Task: estimate the r²SCAN result for Rb₂Na₂Mg₃ZnAs₄ (space group Fmm2).
Answer: calculated electronic band gap 1.1 eV

Task: estimate the r²SCAN+D3(BJ) result for Cs₃H₂F (space group Immm) (ε_biax = -0.75% in the (001) plane).
Answer: energy relative to the unstrained structure 0.286 meV/atom and ⟨σ∥⟩ (tension positive) -0.208 GPa

Q: What does rVV10 give for PtN₂O₂ (space group R3̄m) (pressurized to 3 GPa) (remark: without LO-TO splitting)?
A: The highest phonon wavenumber at q = 0 (without LO–TO splitting) is 2418 cm⁻¹.

Q: What does MACE-MPA-0 (machine-learned potential) give for AgCuAl₂O₄ (space group P6̄m2)?
A: The C44 is 35.14 GPa and the Voigt-Reuss-Hill Poisson ratio ν_VRH is 0.308.

Task: estimate the r²SCAN+D4 result for BaLuO₆Br (space group P312) (in the BaLuO₆I lattice).
Answer: calculated direct gap Eg,dir 1.511 eV

Q: What does MACE-MPA-0+D3(BJ) (machine-learned potential) give for Y₂ScInN₄ (space group Pmm2) ([001] axis strained by -3.6%, remaining dimensions unchanged)?
A: The energy relative to the unstrained structure is 19.55 meV/atom and the applied uniaxial stress (σ > 0 for tension) is -13.38 GPa.

Q: What does GGA-PBEsol give for LiMgRhH₆ (space group F4̄3m)?
A: The reciprocal of the direction-averaged inverse hole effective mass is 0.564 m_e, the VRH shear modulus G is 42.04 GPa, the modulus of elasticity (Hill average) is 102.0 GPa, the C11 is 108.9 GPa and the C12 is 34.62 GPa.

Task: estimate the GGA-PBEsol result for FeBi₂ (space group I4/mcm).
Answer: magnetic moment 0.8 μ_B/atom

Q: What does HSE give for Rb₂VF₄ (space group I4/mmm) (ε_biax = +1% in the (001) plane)?
A: The magnetic moment is 0.0 μ_B/atom.

Q: What does revTPSS give for SnCoGe (space group F-43m)?
A: The atomic volume is 17 A^3/atom.

Task: estimate the SevenNet-l3i5 (machine-learned potential) result for K₂ZnGeO₄ (space group I4̄).
Answer: VRH shear modulus G 23.27 GPa, modulus of elasticity (Hill average) 61.48 GPa, C11 122.0 GPa, C12 36.71 GPa, C13 48.47 GPa and C33 52.35 GPa

Task: estimate the PET-MAD-S 1.6 (machine-learned potential) result for TlScF₆ (space group R3̄) (+1.2% uniaxial strain parallel to [0001]).
Answer: atomic volume 15 A^3/atom

Q: What does DD-r²SCANH give for CaCu₂Te₂ (space group P3̄m1)?
A: The calculated electronic band gap is 1.8 eV.

Q: What does mBEEF give for MgCdPd₃Si (space group R3m)?
A: The atomic volume is 16 A^3/atom.

Q: What does r²SCAN give for Sc3InN4 (space group P4/mmm) (+1.5% uniaxial strain along [001])?
A: The energy relative to the unstrained structure is 2.153 meV/atom and the applied uniaxial stress (σ > 0 for tension) is 4.075 GPa.

Q: What does GGA-PBEsol give for SrFePtP₂ (space group I4̄m2) (remark: without LO-TO splitting)?
A: The highest phonon wavenumber at q = 0 (without LO–TO splitting) is 388 cm⁻¹.

Task: estimate the OFR2 result for TiCu2Al3 (space group P4/mmm).
Answer: formation energy per atom -0.3 eV atom⁻¹

Task: estimate the rVV10 result for Co₃Si (space group P6₃/mmc) (+2.4% uniaxial strain parallel to [0001]).
Answer: DOS near EF (about ±0.2 eV) 1.197 states/eV per atom, energy relative to the unstrained structure 7.145 meV/atom and applied uniaxial stress (σ > 0 for tension) 9.202 GPa

Task: estimate the MACE-MPA-0 (machine-learned potential) result for BaCo₂Ge₂ (space group I4/mmm) (in the CaCo₂Ge₂ lattice) (remark: without LO-TO splitting).
Answer: highest phonon wavenumber at q = 0 (without LO–TO splitting) 316 cm⁻¹

Q: What does r²SCAN give for AgCuZnSiTe4 (space group I-4)?
A: The average electron effective mass is 0.08 m_e.

Task: estimate the SCAN result for Ca₂PdAgP₂ (space group P6̄m2).
Answer: atomic volume 20 A^3/atom

Q: What does r²SCAN-L give for YLuF₂Cl₄ (space group C2)?
A: The formation energy per atom is -3.1 eV atom⁻¹.

Q: What does r²SCAN+D3(BJ) give for Pt₂Br₅ClI₂ (space group Cm)?
A: The incompressibility is 26 GPa.

Q: What does r²SCAN give for KRb₂TlCl₆ (space group R3̄)?
A: The lowest zone-center optical phonon frequency (negative if imaginary) is 39.41 cm⁻¹, the ⟨ε∞⟩ is 2.653, the directionally averaged long-wavelength refractive index is 1.629 and the extraordinary minus ordinary refractive index is 0.018.